DFT results

Task: estimate the HSE06 result for Cs2BiGaF6 in C2/m, No. 12.
Answer: computed bandgap 1.3 eV